Formula	Symmetry	System	Theory	Remark	Result
BeSnAsP	I212121	(010) surface, ending in As over half a plane of P and Be2Sn2, from the bulk band edges	r²SCAN	-	electron affinity 4.10 eV
CuSrSb	P63/mmc, No. 194	point defect Vac_Sb, at the defect's most favorable μ limit	r²SCAN+rVV10 with HSE06 band edges	further charges may be stable	defect formation energy at mid-gap 3.27 eV
zinc-blende GeSi	F-43m	interstitial Pd, in the growth that favours it most	r²SCAN with HSE06 band edges	further charges may be stable	defect formation energy ΔHD,q (q = +2, EF = EV) 2.33 eV; defect formation energy ΔHD,q (q = +1, EF = EV) 2.10 eV; defect formation energy ΔHD,q (q = 0, EF = EV) 1.98 eV
V2O2BrCl	Pmm2, No. 25	-	r²SCAN+U+rVV10	-	V–O nearest-neighbor distance 1.96 Å; V–Cl nearest-neighbor distance 2.39 Å; V–Br nearest-neighbor distance 2.51 Å
AlAs	-	Si_Al-Vac_Al	r²SCAN	Si_Al–v_Al can rearrange into a lower defect	(+/0) donor level above the valence band 0.13 eV; (0/-) acceptor level above the valence band 0.61 eV; (-/2-) double acceptor level above the valence band 0.93 eV
BeAg2GeS4	I-4, No. 82	point defect Vac_Ge	r²SCAN with HSE06 band edges	further charges may be stable	ZPL position for hole capture by a center of charge -1 1.52 eV; Franck-Condon shift dFC for capture of a hole by a center of charge -1 0.62 eV; emission maximum assuming radiative hole capture by a center of charge -1 0.90 eV; emission FWHM at 300 K for hole capture in charge state -1 0.42 eV
TixZr1−xS2 (x = 0.359)	P-3m1, No. 164	random solid solution	r²SCAN+rVV10	-	energy of mixing 17.7 meV/atom; regular solution parameter Ω 0.230 eV per shared site; mass per unit volume 3.58 g cm⁻³; relative volume deviation from Vegard's law 0.3 %
Ni4Ta5P4 (001) surface	I4/m, No. 87	outermost layer Ni4Ta5P4, subsurface Ni4Ta5P4	r²SCAN	-	outward relaxation of surface Ni atoms relative to the slab center -0.11 Å; outward relaxation of surface Ta atoms relative to the slab center -0.18 Å; outward relaxation of surface P atoms relative to the slab center 0.15 Å